Calculated properties

| Compound | Symmetry | Case | experimental value | Method | Remark | Result |
|---|---|---|---|---|---|---|
| Cr₂MnSb₃ | P3̄m1, No. 164 | +1% equibiaxial strain in (0001) | - | r²SCAN | - | N(E) within ~0.4 eV of E_F 0.444 states/eV per atom; spin polarization near E_F 26.55 %; maximum spin magnetic moment on a single atom 3.514 μB |
| HfSi₅C₅Sn | P3m1, No. 156 | - | - | GGA-PBEsol | - | cell volume per atom 12.9 Å^3/atom |
| La₂Ni₄Zn₃Ge₃ | P6/mmm, No. 191 | -1.2% equibiaxial strain in (0001) | - | GGA-PBE | - | N(E) within ~0.4 eV of E_F 0.521 states/eV per atom |
| ZnSiBi₂ | P3m1, No. 156 | - | - | GGA-PBE | - | computed band gap 0.00 eV |
| SnZnSSe | - | two-dimensional (2D) nanosheet, uniaxial strain of +2% in the sheet plane, transverse to the shortest primitive vector, no Poisson relaxation | - | PW91 | - | computed band gap 0.40 eV |
| CdO | - | sheet, -1.2% biaxial strain in its plane | - | GGA-PBE | - | mean distance to the closest neighbouring atom 2.231 Å; thickness between the outermost atoms 0.569 Å; shortest bond length from Cd to its first coordination sphere 2.231 Å; largest Cd–ligand distance in the first coordination shell 2.231 Å |
| ZnSe | P4/nmm, No. 129 | -1.5% equibiaxial strain in (001) | - | PBE+D3(BJ) | - | perpendicular strain ε_⊥ along the (001) normal 2.297 % |
| Ru₂Co₂Cu₃Al₇ | P4mm, No. 99 | P = 6 GPa | - | GGA-PBE | doubtful | maximum spin magnetic moment on a single atom 0.258 μB |
| LaLuO₃ | R3̄c, No. 167 | - | LaLuO3 (perovskite, Pnma): optical gap = 5.6 eV | GGA-PBEsol | - | computed band gap 3.68 eV |
| HfTiVN₃ | P3m1, No. 156 | +0.8% equibiaxial strain in (112̄0) | - | GGA-PBE | doubtful | perpendicular strain ε_⊥ along the (112̄0) normal -0.552 % |
| TiSi | Cmmm, No. 65 | +1% biaxial strain parallel to (010), zero out-of-plane strain | - | optB86b-vdW | without LO-TO splitting | highest optical phonon frequency at Γ 343 cm^-1 |
| ScN | P6₃/mmc, No. 194 | NiAs-type starting geometry | ScN (Fm-3m): Debye temperature = 721 K | MACE-MPA-0 (machine-learned potential) | - | Debye characteristic temperature from elastic data 753.5 K |
| PtNiSi₂ | Pmc2₁, No. 26 | - | - | GGA-PBE | - | lattice parameter a 3.472 Å; b lattice parameter 5.862 Å; lattice parameter c 5.410 Å; ρ 9.349 g/cc; mean distance to the closest neighbouring atom 2.339 Å; shortest bond length from Si to its first coordination sphere 2.318 Å |
| body-centered tetragonal ZnO | - | -1% uniaxial deformation along [001] | unstrained ZnO (hexagonal, P63mc): band gap = 3.35 eV | HSE06@PBE | - | computed smallest direct gap 2.466 eV |
| ordered Ge₀.₅Si₀.₅O₂ | Pmmm, No. 47 | cell parameters taken from SnSiO₄ | - | GGA-PBE | - | computed band gap 0.69 eV |
| MgSnO₂ | Imma, No. 74 | -3.6% axial strain along [010] at fixed cross-section | - | r2SCAN+D3(BJ) | - | mean distance to the closest neighbouring atom 2.019 Å; shortest bond length from Mg to its first coordination sphere 1.967 Å; largest Mg–ligand distance in the first coordination shell 1.967 Å |